Calculated properties

crystal  case  theory  remark  Ru 3d5/2 chemical shift referenced to the substrate's own Ru 3d5/2 line [eV]
bare RuAl (110) substrate  surface Ru atom (bonded to 6 Al and 4 Ru, and to C and O of the adsorbate; 0.1 Å above the adsorbate-free surface's top heavy atom) beside intact adsorbed acetic acid, adsorbed at an areal density of 1.00/nm²  PBEsol ΔSCF on r2SCAN+rVV10 geometries  its lab check passed, but had no case like this  0.43